Relaxed structures from a DFT study of Ni(EtCp)2 adsorbed on Ni/Si-terminated NiSi(111) precovered with 1.3 (EtCp) per nm²

They can include metastable forms and reference structures, such as a clean host or a free molecule. Learned potentials proposed many of the starting structures, and made any amorphous part.

A slab (C28H36Ni57Si64), relaxed in rev-vdW-DF2 with the first 68 atoms held:
185
Lattice="12.7812 0 0 -2.3901 12.0786 0 0 0 30" pbc="T T F"
Si 12.391 1.375 6
Si 5.402 4.395 6
Si 11.195 7.415 6
Si 4.207 10.434 6
Ni 7.761 0.351 6.214
Ni 0.773 3.371 6.214
Ni 6.566 6.391 6.214
Ni -0.422 9.41 6.214
Si 2.795 2.331 6.349
Si 8.588 5.351 6.349
Si 1.6 8.37 6.349
Si 7.393 11.39 6.349
Si 8.068 2.721 6.425
Si 1.08 5.741 6.425
Si 6.873 8.76 6.425
Si -0.115 11.78 6.425
Ni 10.09 1.681 6.56
Ni 3.102 4.701 6.56
Ni 8.895 7.721 6.56
Ni 1.907 10.74 6.56
Si 5.46 0.657 6.774
Si 11.253 3.677 6.774
Si 4.265 6.697 6.774
Si 10.058 9.716 6.774
Ni 4.741 2.824 7.511
Ni 10.534 5.844 7.511
Ni 3.546 8.863 7.511
Ni 9.339 11.883 7.511
Ni 1.213 1.257 7.78
Ni 7.007 4.277 7.78
Ni 0.018 7.296 7.78
Ni 5.811 10.316 7.78
Si 7.483 0.404 8.517
Si 0.494 3.424 8.517
Si 6.288 6.443 8.517
Si -0.701 9.463 8.517
Ni 8.646 2.4 8.731
Ni 1.658 5.42 8.731
Ni 7.451 8.439 8.731
Ni 0.463 11.459 8.731
Si 10.668 1.36 8.866
Si 3.16 1.75 8.942
Si 3.68 4.379 8.866
Si 8.953 4.77 8.942
Si 9.473 7.399 8.866
Si 1.965 7.789 8.942
Si 2.485 10.419 8.866
Si 7.758 10.809 8.942
Ni 5.182 0.71 9.077
Ni 10.975 3.73 9.077
Ni 3.987 6.749 9.077
Ni 9.78 9.769 9.077
Si 6.345 2.706 9.291
Si -0.643 5.725 9.291
Si 5.15 8.745 9.291
Si -1.838 11.765 9.291
Ni -0.167 1.853 10.028
Ni 5.627 4.873 10.028
Ni -1.362 7.892 10.028
Ni 4.432 10.912 10.028
Ni 9.087 0.286 10.296
Ni 2.099 3.305 10.296
Ni 7.892 6.325 10.296
Ni 0.903 9.345 10.296
Si 8.368 2.453 11.033
Si 1.38 5.472 11.033
Si 7.173 8.492 11.033
Si 0.185 11.512 11.033
Ni 2.541 7.485 11.249
Ni 3.742 1.429 11.255
Ni 9.546 4.467 11.267
Ni 8.324 10.506 11.257
Si 5.76 0.377 11.388
Si 11.556 3.376 11.419
Si 4.525 6.396 11.424
Si 9.829 6.839 11.416
Si 10.329 9.447 11.41
Si 11.044 0.758 11.501
Si 4.047 3.771 11.48
Si 2.872 9.811 11.451
Ni 6.091 2.726 11.573
Ni -0.936 5.745 11.555
Ni 4.89 8.761 11.588
Ni -2.096 11.794 11.601
Si 7.261 4.728 11.728
Si 1.444 1.737 11.775
Si 0.275 7.733 11.79
Si 6.046 10.796 11.755
Ni 0.713 3.903 12.543
Ni 7.659 0.916 12.62
Ni 6.429 6.913 12.594
Ni -0.542 9.916 12.606
Ni 9.96 2.335 12.825
Ni 8.708 8.377 12.813
Ni 1.717 11.341 12.764
Ni 2.958 5.305 12.861
Si 3.424 1.305 13.644
Si 9.154 4.367 13.649
Ni 10.269 6.419 13.607
Ni 11.606 0.426 13.734
Ni 4.606 3.337 13.707
Si 2.241 7.392 13.652
Ni 3.401 9.444 13.677
Si 7.99 10.466 13.657
Ni 6.854 4.592 13.864
Si -0.57 5.321 13.918
Ni 5.654 10.799 13.913
Si 3.627 11.793 13.876
Ni 1.093 1.723 13.966
Si 11.893 2.816 14.037
Si 4.863 5.667 14.041
Ni -0.115 7.578 13.972
Si 5.567 8.573 14.018
Si 10.647 8.707 13.961
Si -1.38 11.574 14.064
Si 6.644 2.332 14.175
Si 2.391 3.55 14.245
Si 8.063 6.652 14.215
Si 1.151 9.644 14.199
Si 9.336 0.658 14.275
C 5.9 7.702 15.721
C -1.03 10.639 15.745
C 5.019 6.431 15.831
C 10.834 9.384 15.769
C 7.345 7.179 15.946
C 0.409 10.076 15.937
C 7.36 1.892 15.994
C 8.786 1.289 16.068
H 4.019 6.624 16.251
H 9.867 9.556 16.267
H 9.551 2.033 16.354
H 8.004 7.931 16.411
C -1.09 8.312 16.391
H 7.85 10.961 16.407
H 7.33 2.887 16.462
H 5.637 8.42 16.52
C 0.205 8.71 16.541
H 1.072 10.741 16.515
C 5.87 5.488 16.633
H 0.869 5.939 16.625
H 2.233 8.079 16.561
H -1.278 11.326 16.574
H 5.434 0.894 16.707
C 6.527 0.878 16.74
H 9.089 5.032 16.674
C 7.152 5.915 16.739
H 11.294 7.345 16.704
C 8.657 0.138 17.044
H 5.488 4.544 17.026
C 4.899 11.774 17.032
C 1.334 7.985 17.203
H 4.511 10.77 17.215
C 8.298 5.244 17.425
C 7.481 11.39 17.365
C 1.076 6.52 17.539
H 8.289 12.068 17.694
H 7.978 4.269 17.826
H 4.545 2.613 17.881
H 1.953 6.073 18.032
H 1.591 8.55 18.121
H 6.5 9.567 18.07
H 0.216 6.405 18.216
H 9.276 7.058 18.175
C 7.299 10.261 18.375
Ni 7.44 0.871 18.529
H 8.227 9.675 18.467
C 8.908 6.091 18.551
H 3.587 3.764 18.843
C 4.283 2.914 18.906
H 9.758 5.569 19.014
H 6.038 4.144 19.236
H 8.163 6.299 19.334
H 3.741 2.076 19.369
H 7.042 10.648 19.369
C 5.529 3.29 19.711
H 8.493 3.246 19.79
C 6.52 2.181 19.92
C 7.939 2.327 19.967
C 6.214 0.82 20.29
C 8.502 1.056 20.308
H 5.216 0.392 20.355
H 9.563 0.838 20.408
C 7.427 0.138 20.546
H 5.212 3.65 20.708
H 5.138 11.171 20.828

A slab (C28H36Ni57Si64), relaxed in rev-vdW-DF2 with the first 68 atoms held:
185
Lattice="12.7812 0 0 -2.3901 12.0786 0 0 0 30" pbc="T T F"
Si 12.391 1.375 6
Si 5.402 4.395 6
Si 11.195 7.415 6
Si 4.207 10.434 6
Ni 7.761 0.351 6.214
Ni 0.773 3.371 6.214
Ni 6.566 6.391 6.214
Ni -0.422 9.41 6.214
Si 2.795 2.331 6.349
Si 8.588 5.351 6.349
Si 1.6 8.37 6.349
Si 7.393 11.39 6.349
Si 8.068 2.721 6.425
Si 1.08 5.741 6.425
Si 6.873 8.76 6.425
Si -0.115 11.78 6.425
Ni 10.09 1.681 6.56
Ni 3.102 4.701 6.56
Ni 8.895 7.721 6.56
Ni 1.907 10.74 6.56
Si 5.46 0.657 6.774
Si 11.253 3.677 6.774
Si 4.265 6.697 6.774
Si 10.058 9.716 6.774
Ni 4.741 2.824 7.511
Ni 10.534 5.844 7.511
Ni 3.546 8.863 7.511
Ni 9.339 11.883 7.511
Ni 1.213 1.257 7.78
Ni 7.007 4.277 7.78
Ni 0.018 7.296 7.78
Ni 5.811 10.316 7.78
Si 7.483 0.404 8.517
Si 0.494 3.424 8.517
Si 6.288 6.443 8.517
Si -0.701 9.463 8.517
Ni 8.646 2.4 8.731
Ni 1.658 5.42 8.731
Ni 7.451 8.439 8.731
Ni 0.463 11.459 8.731
Si 10.668 1.36 8.866
Si 3.16 1.75 8.942
Si 3.68 4.379 8.866
Si 8.953 4.77 8.942
Si 9.473 7.399 8.866
Si 1.965 7.789 8.942
Si 2.485 10.419 8.866
Si 7.758 10.809 8.942
Ni 5.182 0.71 9.077
Ni 10.975 3.73 9.077
Ni 3.987 6.749 9.077
Ni 9.78 9.769 9.077
Si 6.345 2.706 9.291
Si -0.643 5.725 9.291
Si 5.15 8.745 9.291
Si -1.838 11.765 9.291
Ni -0.167 1.853 10.028
Ni 5.627 4.873 10.028
Ni -1.362 7.892 10.028
Ni 4.432 10.912 10.028
Ni 9.087 0.286 10.296
Ni 2.099 3.305 10.296
Ni 7.892 6.325 10.296
Ni 0.903 9.345 10.296
Si 8.368 2.453 11.033
Si 1.38 5.472 11.033
Si 7.173 8.492 11.033
Si 0.185 11.512 11.033
Ni 9.531 4.468 11.239
Ni 8.334 10.474 11.237
Ni 3.744 1.447 11.256
Ni 2.531 7.479 11.26
Si 5.749 0.359 11.41
Si 11.515 3.386 11.425
Si 4.032 3.812 11.443
Si 4.524 6.405 11.436
Si 10.365 9.416 11.436
Si 11.014 0.775 11.467
Si 9.846 6.804 11.484
Si 2.864 9.815 11.476
Ni 6.051 2.733 11.574
Ni -0.911 5.754 11.596
Ni 4.891 8.759 11.584
Ni -2.126 11.784 11.565
Si 1.459 1.697 11.725
Si 7.266 4.718 11.743
Si 0.249 7.777 11.755
Si 6.033 10.797 11.77
Ni 7.683 0.89 12.529
Ni 0.638 3.883 12.595
Ni 6.446 6.894 12.595
Ni -0.488 9.968 12.613
Ni 8.728 8.364 12.824
Ni 1.782 11.376 12.825
Ni 9.931 2.325 12.862
Ni 2.908 5.326 12.855
Si 3.326 1.325 13.627
Si 9.231 4.409 13.645
Si 7.956 10.407 13.619
Ni 11.47 0.401 13.681
Ni 4.451 3.379 13.65
Ni 10.387 6.473 13.712
Si 2.208 7.408 13.66
Ni 3.449 9.458 13.684
Ni 1.017 1.529 13.86
Ni 6.856 4.534 13.883
Ni -0.134 7.787 13.919
Si -1.791 11.366 13.932
Si 6.401 2.288 13.954
Si -0.19 5.573 13.982
Si 4.857 5.66 14.021
Si 5.622 8.557 14.028
Si 10.654 8.855 14.035
Ni 5.665 10.786 13.956
Si 3.703 11.874 14.007
Si 11.845 2.681 14.064
Si 8.112 6.599 14.207
Si 9.282 0.583 14.274
Si 2.23 3.569 14.272
Si 1.208 9.64 14.264
C 0.079 4.735 15.701
C 5.95 7.662 15.725
C 11.91 3.525 15.835
C 5.013 6.429 15.819
C 7.373 7.073 15.943
C 1.484 4.136 15.995
H 3.975 0.299 16.094
H 10.893 3.818 16.133
H 4.018 6.668 16.224
C 1.245 10.112 16.215
H 2.177 4.877 16.426
H 8.053 7.785 16.439
C 0.932 11.56 16.404
H 8.695 4.386 16.506
H -0.164 5.474 16.488
H 5.723 8.383 16.534
H 2.273 9.834 16.493
C 5.816 5.448 16.623
H -0.276 7.53 16.627
H 1.387 0.557 16.714
H 11.792 0.683 16.743
C 7.122 5.797 16.708
C -0.162 2.638 16.825
C -0.434 11.713 16.758
C 1.141 2.998 16.913
H 5.398 4.516 17.015
H 2.173 7.502 17.024
C 0.184 9.515 17.101
H 6.19 0.032 17.25
C -0.893 10.43 17.219
H 9.853 2.123 17.301
C 8.229 4.988 17.315
H 9.841 6.457 17.253
C 11.935 1.487 17.497
H 7.048 1.56 17.499
H 1.888 2.498 17.536
C 0.131 8.081 17.503
H -1.89 10.2 17.594
H 4.645 1.958 17.942
C 1.483 7.479 17.883
C 6.464 0.781 18.01
H 7.801 4.258 18.022
C 9.327 5.817 17.988
C 10.562 1.827 18.089
H 1.371 6.43 18.192
H -0.19 1.075 18.283
H -0.604 7.952 18.314
H 10.085 5.162 18.443
Ni 0.551 11.198 18.418
H 10.135 0.952 18.6
H 7.124 0.293 18.744
C 5.232 1.383 18.682
H 1.952 8.036 18.709
H 10.632 2.652 18.816
H 8.915 6.464 18.779
C 4.329 0.392 19.36
H 5.551 2.125 19.438
H 3.128 10.562 19.419
C 2.217 11.101 19.666
H 2.518 1.655 19.81
C 3.016 0.691 19.889
C 1.07 10.559 20.333
C 0.102 11.606 20.495
H 0.96 9.534 20.679
H -0.873 11.506 20.963

A slab (C28H36Ni57Si64), relaxed in rev-vdW-DF2 with the first 68 atoms held:
185
Lattice="12.7812 0 0 -2.3901 12.0786 0 0 0 30" pbc="T T F"
Si 12.391 1.375 6
Si 5.402 4.395 6
Si 11.195 7.415 6
Si 4.207 10.434 6
Ni 7.761 0.351 6.214
Ni 0.773 3.371 6.214
Ni 6.566 6.391 6.214
Ni -0.422 9.41 6.214
Si 2.795 2.331 6.349
Si 8.588 5.351 6.349
Si 1.6 8.37 6.349
Si 7.393 11.39 6.349
Si 8.068 2.721 6.425
Si 1.08 5.741 6.425
Si 6.873 8.76 6.425
Si -0.115 11.78 6.425
Ni 10.09 1.681 6.56
Ni 3.102 4.701 6.56
Ni 8.895 7.721 6.56
Ni 1.907 10.74 6.56
Si 5.46 0.657 6.774
Si 11.253 3.677 6.774
Si 4.265 6.697 6.774
Si 10.058 9.716 6.774
Ni 4.741 2.824 7.511
Ni 10.534 5.844 7.511
Ni 3.546 8.863 7.511
Ni 9.339 11.883 7.511
Ni 1.213 1.257 7.78
Ni 7.007 4.277 7.78
Ni 0.018 7.296 7.78
Ni 5.811 10.316 7.78
Si 7.483 0.404 8.517
Si 0.494 3.424 8.517
Si 6.288 6.443 8.517
Si -0.701 9.463 8.517
Ni 8.646 2.4 8.731
Ni 1.658 5.42 8.731
Ni 7.451 8.439 8.731
Ni 0.463 11.459 8.731
Si 10.668 1.36 8.866
Si 3.16 1.75 8.942
Si 3.68 4.379 8.866
Si 8.953 4.77 8.942
Si 9.473 7.399 8.866
Si 1.965 7.789 8.942
Si 2.485 10.419 8.866
Si 7.758 10.809 8.942
Ni 5.182 0.71 9.077
Ni 10.975 3.73 9.077
Ni 3.987 6.749 9.077
Ni 9.78 9.769 9.077
Si 6.345 2.706 9.291
Si -0.643 5.725 9.291
Si 5.15 8.745 9.291
Si -1.838 11.765 9.291
Ni -0.167 1.853 10.028
Ni 5.627 4.873 10.028
Ni -1.362 7.892 10.028
Ni 4.432 10.912 10.028
Ni 9.087 0.286 10.296
Ni 2.099 3.305 10.296
Ni 7.892 6.325 10.296
Ni 0.903 9.345 10.296
Si 8.368 2.453 11.033
Si 1.38 5.472 11.033
Si 7.173 8.492 11.033
Si 0.185 11.512 11.033
Ni 2.548 7.484 11.247
Ni 3.739 1.428 11.255
Ni 9.543 4.465 11.265
Ni 8.324 10.505 11.257
Si 5.752 0.375 11.385
Si 11.555 3.378 11.418
Si 4.529 6.396 11.424
Si 9.828 6.838 11.43
Si 10.325 9.44 11.421
Si 11.043 0.76 11.498
Si 4.048 3.77 11.476
Si 2.871 9.81 11.454
Ni 6.09 2.724 11.573
Ni -0.933 5.749 11.566
Ni 4.89 8.76 11.587
Ni -2.098 11.792 11.601
Si 7.259 4.73 11.73
Si 1.443 1.737 11.773
Si 0.28 7.733 11.754
Si 6.05 10.793 11.754
Ni 0.711 3.903 12.543
Ni 7.653 0.911 12.62
Ni 6.43 6.916 12.598
Ni -0.546 9.91 12.599
Ni 9.956 2.338 12.823
Ni 8.714 8.383 12.828
Ni 1.704 11.323 12.778
Ni 2.957 5.301 12.854
Si 3.423 1.302 13.644
Si 9.15 4.369 13.649
Ni 10.267 6.42 13.627
Ni 11.601 0.433 13.73
Ni 4.605 3.336 13.702
Si 2.229 7.377 13.656
Ni 3.39 9.426 13.678
Si 7.992 10.472 13.66
Ni 6.852 4.603 13.867
Si -0.584 5.306 13.944
Ni -0.129 7.55 13.903
Ni 5.657 10.794 13.915
Si 3.625 11.764 13.853
Ni 1.091 1.728 13.961
Si 11.891 2.816 14.037
Si 4.857 5.668 14.038
Si 5.563 8.569 14.021
Si 10.656 8.695 14.008
Si -1.377 11.582 14.038
Si 6.653 2.349 14.154
Si 2.39 3.551 14.241
Si 8.061 6.658 14.226
Si 1.124 9.602 14.212
Si 9.333 0.664 14.277
C 5.891 7.698 15.726
C -1.042 10.68 15.729
C 5.002 6.432 15.828
C 10.811 9.437 15.808
C 0.389 10.105 15.941
C 7.321 1.856 15.971
C 7.334 7.17 15.957
C 8.759 1.288 16.068
H 4.002 6.63 16.243
H 9.822 9.66 16.238
H 9.503 2.047 16.368
H 7.991 7.915 16.434
H 1.063 10.816 16.447
H 7.905 11.024 16.44
H 7.248 2.83 16.48
H 5.626 8.415 16.526
H -1.277 11.392 16.542
H 5.404 0.768 16.584
C 5.844 5.482 16.629
H 1.998 7.766 16.56
C -1.148 8.437 16.571
C 6.495 0.789 16.655
H 9.076 5.036 16.717
C 7.128 5.9 16.743
C 0.151 8.811 16.681
H 11.232 7.492 16.944
C 8.638 0.125 17.03
H 5.456 4.54 17.018
C 4.901 11.707 16.955
H 4.547 10.686 17.101
C 1.261 8.055 17.338
C 8.26 5.222 17.446
C 7.48 11.42 17.388
H 4.476 2.522 17.614
H 10.636 0.045 17.762
H 7.936 4.236 17.815
H 0.867 7.115 17.758
H 6.546 9.547 18.023
H 2.446 9.773 18.004
H 9.182 7.032 18.273
C 1.995 8.859 18.419
C 7.3 10.268 18.372
Ni 7.32 0.776 18.478
H 8.247 9.721 18.5
C 4.109 2.73 18.63
H 3.377 3.549 18.562
C 8.82 6.05 18.613
H 2.805 8.261 18.864
H 3.573 1.835 18.978
H 9.665 5.53 19.088
H 5.778 3.996 19.195
H 1.309 9.159 19.226
H 8.047 6.224 19.376
H 6.982 10.629 19.359
C 5.256 3.102 19.573
C 6.264 2.019 19.828
H 8.203 3.15 19.862
C 7.671 2.209 19.98
H 4.994 0.176 20.12
C 5.979 0.639 20.141
C 8.251 0.947 20.331
H 9.308 0.761 20.503
H 4.829 3.399 20.55
C 4.803 12.068 20.469
H 4.919 11.019 20.73

A slab (C28H36Ni57Si64, net moment 0.5 μB), relaxed in rev-vdW-DF2 with the first 68 atoms held:
185
Lattice="12.7812 0 0 -2.3901 12.0786 0 0 0 30" pbc="T T F"
Si 12.391 1.375 6
Si 5.402 4.395 6
Si 11.195 7.415 6
Si 4.207 10.434 6
Ni 7.761 0.351 6.214
Ni 0.773 3.371 6.214
Ni 6.566 6.391 6.214
Ni -0.422 9.41 6.214
Si 2.795 2.331 6.349
Si 8.588 5.351 6.349
Si 1.6 8.37 6.349
Si 7.393 11.39 6.349
Si 8.068 2.721 6.425
Si 1.08 5.741 6.425
Si 6.873 8.76 6.425
Si -0.115 11.78 6.425
Ni 10.09 1.681 6.56
Ni 3.102 4.701 6.56
Ni 8.895 7.721 6.56
Ni 1.907 10.74 6.56
Si 5.46 0.657 6.774
Si 11.253 3.677 6.774
Si 4.265 6.697 6.774
Si 10.058 9.716 6.774
Ni 4.741 2.824 7.511
Ni 10.534 5.844 7.511
Ni 3.546 8.863 7.511
Ni 9.339 11.883 7.511
Ni 1.213 1.257 7.78
Ni 7.007 4.277 7.78
Ni 0.018 7.296 7.78
Ni 5.811 10.316 7.78
Si 7.483 0.404 8.517
Si 0.494 3.424 8.517
Si 6.288 6.443 8.517
Si -0.701 9.463 8.517
Ni 8.646 2.4 8.731
Ni 1.658 5.42 8.731
Ni 7.451 8.439 8.731
Ni 0.463 11.459 8.731
Si 10.668 1.36 8.866
Si 3.16 1.75 8.942
Si 3.68 4.379 8.866
Si 8.953 4.77 8.942
Si 9.473 7.399 8.866
Si 1.965 7.789 8.942
Si 2.485 10.419 8.866
Si 7.758 10.809 8.942
Ni 5.182 0.71 9.077
Ni 10.975 3.73 9.077
Ni 3.987 6.749 9.077
Ni 9.78 9.769 9.077
Si 6.345 2.706 9.291
Si -0.643 5.725 9.291
Si 5.15 8.745 9.291
Si -1.838 11.765 9.291
Ni -0.167 1.853 10.028
Ni 5.627 4.873 10.028
Ni -1.362 7.892 10.028
Ni 4.432 10.912 10.028
Ni 9.087 0.286 10.296
Ni 2.099 3.305 10.296
Ni 7.892 6.325 10.296
Ni 0.903 9.345 10.296
Si 8.368 2.453 11.033
Si 1.38 5.472 11.033
Si 7.173 8.492 11.033
Si 0.185 11.512 11.033
Ni 9.526 4.469 11.246
Ni 8.333 10.477 11.236
Ni 3.739 1.45 11.27
Ni 2.539 7.483 11.257
Si 5.746 0.357 11.412
Si 11.515 3.392 11.417
Si 4.039 3.814 11.414
Si 4.542 6.421 11.412
Si 10.361 9.417 11.425
Si 11.016 0.776 11.455
Si 9.849 6.803 11.487
Si 2.864 9.817 11.478
Ni 6.052 2.726 11.558
Ni -0.907 5.756 11.6
Ni 4.894 8.768 11.588
Ni -2.126 11.778 11.562
Si 0.258 7.769 11.747
Si 1.452 1.696 11.751
Si 7.262 4.718 11.781
Si 6.036 10.798 11.773
Ni 7.68 0.886 12.532
Ni 0.637 3.882 12.605
Ni 6.455 6.904 12.606
Ni -0.489 9.952 12.583
Ni 2.92 5.34 12.812
Ni 8.742 8.377 12.818
Ni 1.778 11.377 12.822
Ni 9.927 2.318 12.855
Ni 4.477 3.384 13.607
Si 7.956 10.403 13.622
Ni 11.482 0.391 13.658
Si 3.358 1.326 13.656
Si 9.25 4.413 13.652
Ni 10.4 6.467 13.723
Si 2.214 7.408 13.662
Ni 3.438 9.451 13.69
Ni 1.049 1.523 13.91
Si 6.426 2.3 13.927
Ni -0.127 7.754 13.9
Si -1.772 11.357 13.946
Si 11.846 2.678 14.03
Ni 6.884 4.559 13.956
Si -0.21 5.54 14.037
Si 4.86 5.671 13.96
Si 10.678 8.847 14.026
Ni 5.658 10.78 13.959
Si 3.683 11.868 14.02
Si 5.596 8.548 14.058
Si 2.276 3.614 14.22
Si 8.138 6.645 14.204
Si 1.188 9.648 14.239
Si 9.296 0.569 14.269
C 0.123 4.667 15.746
C 5.943 7.613 15.741
C 12.001 3.408 15.838
C 5.037 6.351 15.769
C 7.384 7.062 15.943
C 1.56 4.112 15.959
H 4.055 6.521 16.239
C 0.906 9.993 16.177
H 11.002 3.61 16.253
H -0.136 10.342 16.254
H 2.231 4.839 16.446
C 5.892 5.303 16.431
H 8.042 7.742 16.508
H 3.262 1.936 16.574
C 0.053 2.433 16.619
H 9.211 5.084 16.575
H -0.124 5.382 16.555
C 7.183 5.708 16.575
H 5.691 8.293 16.576
H 1.941 11.986 16.598
C 1.345 2.828 16.718
H 7.855 2.95 16.651
H 5.502 4.332 16.742
H 5.022 10.48 16.763
C 1.931 10.909 16.755
H 0.595 7.854 16.937
H 12.444 1.483 16.992
C 1.218 8.749 16.953
H 6.516 0.689 17.064
C 8.32 4.991 17.229
C 2.485 2.095 17.349
C 3.011 10.172 17.31
C 2.556 8.8 17.413
C 8.068 3.526 17.566
C 4.378 10.683 17.643
H 2.155 1.095 17.674
H 3.144 7.966 17.796
C 6.829 0.1 17.941
H 8.949 3.078 18.049
H 8.589 5.557 18.143
H 7.858 0.403 18.182
H 7.213 3.408 18.249
H 3.454 3.858 18.214
C 3.126 2.853 18.521
H 4.797 10.098 18.479
Ni 1.511 9.954 18.67
H 6.178 0.372 18.788
H 4.012 2.318 18.893
H -0.786 11.505 19.328
H 2.416 2.971 19.353
H -0.88 8.83 19.738
C -0.005 10.893 19.771
C -0.055 9.491 19.993
H 4.028 0.296 20.182
C 1.278 11.348 20.227
H 4.268 8.637 20.323
C 1.181 9.092 20.616
C 2.004 10.239 20.776
H 1.443 8.073 20.888
H 3.948 11.102 20.907
C 4.146 8.991 21.358
C 3.367 10.306 21.402
H 5.146 9.115 21.796
H 3.633 8.2 21.923
H 3.261 10.627 22.455

A slab (C28H36Ni57Si64, net moment 1.7 μB), relaxed in rev-vdW-DF2 with the first 68 atoms held:
185
Lattice="12.7812 0 0 -2.3901 12.0786 0 0 0 30" pbc="T T F"
Si 12.391 1.375 6
Si 5.402 4.395 6
Si 11.195 7.415 6
Si 4.207 10.434 6
Ni 7.761 0.351 6.214
Ni 0.773 3.371 6.214
Ni 6.566 6.391 6.214
Ni -0.422 9.41 6.214
Si 2.795 2.331 6.349
Si 8.588 5.351 6.349
Si 1.6 8.37 6.349
Si 7.393 11.39 6.349
Si 8.068 2.721 6.425
Si 1.08 5.741 6.425
Si 6.873 8.76 6.425
Si -0.115 11.78 6.425
Ni 10.09 1.681 6.56
Ni 3.102 4.701 6.56
Ni 8.895 7.721 6.56
Ni 1.907 10.74 6.56
Si 5.46 0.657 6.774
Si 11.253 3.677 6.774
Si 4.265 6.697 6.774
Si 10.058 9.716 6.774
Ni 4.741 2.824 7.511
Ni 10.534 5.844 7.511
Ni 3.546 8.863 7.511
Ni 9.339 11.883 7.511
Ni 1.213 1.257 7.78
Ni 7.007 4.277 7.78
Ni 0.018 7.296 7.78
Ni 5.811 10.316 7.78
Si 7.483 0.404 8.517
Si 0.494 3.424 8.517
Si 6.288 6.443 8.517
Si -0.701 9.463 8.517
Ni 8.646 2.4 8.731
Ni 1.658 5.42 8.731
Ni 7.451 8.439 8.731
Ni 0.463 11.459 8.731
Si 10.668 1.36 8.866
Si 3.16 1.75 8.942
Si 3.68 4.379 8.866
Si 8.953 4.77 8.942
Si 9.473 7.399 8.866
Si 1.965 7.789 8.942
Si 2.485 10.419 8.866
Si 7.758 10.809 8.942
Ni 5.182 0.71 9.077
Ni 10.975 3.73 9.077
Ni 3.987 6.749 9.077
Ni 9.78 9.769 9.077
Si 6.345 2.706 9.291
Si -0.643 5.725 9.291
Si 5.15 8.745 9.291
Si -1.838 11.765 9.291
Ni -0.167 1.853 10.028
Ni 5.627 4.873 10.028
Ni -1.362 7.892 10.028
Ni 4.432 10.912 10.028
Ni 9.087 0.286 10.296
Ni 2.099 3.305 10.296
Ni 7.892 6.325 10.296
Ni 0.903 9.345 10.296
Si 8.368 2.453 11.033
Si 1.38 5.472 11.033
Si 7.173 8.492 11.033
Si 0.185 11.512 11.033
Ni 9.532 4.466 11.238
Ni 2.537 7.464 11.23
Ni 8.327 10.476 11.238
Ni 3.74 1.448 11.267
Si 5.741 0.351 11.414
Si 11.52 3.39 11.423
Si 4.04 3.808 11.427
Si 4.537 6.409 11.424
Si 10.344 9.411 11.416
Si 11.013 0.776 11.454
Si 9.848 6.797 11.492
Si 2.854 9.808 11.499
Ni 6.054 2.727 11.568
Ni -0.906 5.753 11.598
Ni 4.889 8.763 11.586
Ni -2.132 11.78 11.558
Si 1.455 1.696 11.743
Si 7.267 4.717 11.748
Si 0.256 7.777 11.773
Si 6.031 10.796 11.774
Ni 7.678 0.884 12.521
Ni -0.499 9.952 12.54
Ni 0.643 3.883 12.602
Ni 6.453 6.896 12.599
Ni 2.921 5.319 12.83
Ni 8.732 8.36 12.829
Ni 9.929 2.317 12.853
Ni 1.779 11.38 12.854
Ni 4.469 3.385 13.629
Si 9.243 4.407 13.646
Si 2.237 7.376 13.637
Si 7.954 10.398 13.626
Ni 11.473 0.391 13.662
Si 3.35 1.33 13.658
Ni 10.401 6.472 13.722
Ni 3.449 9.451 13.717
Ni 1.039 1.509 13.892
Si 6.41 2.292 13.948
Ni 6.865 4.538 13.892
Ni -0.117 7.787 13.95
Si -1.791 11.342 13.933
Si 11.85 2.679 14.034
Si -0.185 5.566 14.021
Si 4.861 5.669 14.006
Si 5.641 8.556 14.043
Si 10.671 8.849 14.022
Ni 5.658 10.786 13.961
Si 3.704 11.889 14.039
Si 8.125 6.594 14.21
Si 1.205 9.586 14.18
Si 9.283 0.576 14.256
Si 2.26 3.577 14.25
C 0.108 4.688 15.725
C 5.967 7.646 15.733
C 11.935 3.474 15.823
C 5.018 6.422 15.808
C 7.386 7.047 15.948
C 1.517 4.074 15.978
H 10.925 3.746 16.164
H 4.028 6.666 16.225
H 4.397 0.688 16.373
H 3.319 9.23 16.414
H -0.032 10.991 16.356
H 11.774 0.592 16.5
H 8.721 4.365 16.476
H 2.207 4.781 16.469
H -0.124 5.421 16.521
H 8.066 7.743 16.466
C 5.814 5.415 16.585
H 5.743 8.355 16.552
C -0.107 2.506 16.71
C 7.124 5.752 16.679
C 1.2 2.847 16.786
H 5.388 4.482 16.963
H 0.902 7.835 17.09
H 10.448 10.281 17.137
C 3.815 0.374 17.239
C 0.353 11.506 17.236
C 12.026 1.303 17.315
H 1.961 2.273 17.319
C 8.219 4.929 17.29
H 9.962 2.021 17.444
H 9.825 6.408 17.353
H -1.18 8.976 17.468
C 3.275 9.355 17.497
H 2.114 6.686 17.622
H 7.772 4.166 17.948
C 10.869 9.651 17.936
H 4.787 10.97 17.853
H -0.021 0.794 17.958
C 9.282 5.738 18.039
C 1.486 7.526 17.977
C 10.745 1.61 18.1
H 10.053 9.034 18.342
C 4.054 10.275 18.258
C 2.404 8.641 18.383
H 10.022 5.068 18.502
Ni 1.984 10.786 18.454
H 10.341 0.692 18.554
C 4.007 0.811 18.584
C -0.126 11.35 18.574
H -0.083 6.209 18.705
H 8.833 6.354 18.834
H 4.759 1.518 18.924
H 10.934 2.337 18.905
C -1.278 10.502 19.035
C 0.561 7.017 19.081
C 3.059 0.128 19.405
H -0.092 7.817 19.46
H -2.046 11.168 19.469
C 3.66 10.15 19.625
C 2.642 9.149 19.7
H 1.135 6.616 19.93
H -0.947 9.862 19.872
H 2.957 0.231 20.484
H 4.047 10.729 20.459
H 2.132 8.832 20.606
